Simulation summary

Q: What does MACE-MPA-0 (machine-learned potential) give for tetragonal HfMo3N4 in P4/mmm?
A: The formation enthalpy is -0.6 eV atom⁻¹.

Q: What does DFT (PBE) give for cubic LiNi in Pm-3m?
A: The formation enthalpy is 0.2 eV atom⁻¹.

Q: What does DFT (LDA) give for orthorhombic ordered Zr0.5Ti0.5Si in Pmmm?
A: The formation enthalpy is -0.6 eV atom⁻¹.

Task: estimate the DFT (PBEsol) result for hexagonal ZrWN2 in P-6 (remark: doubtful: it includes the strain energy of another functional's geometry).
Answer: formation enthalpy -1.2 eV atom⁻¹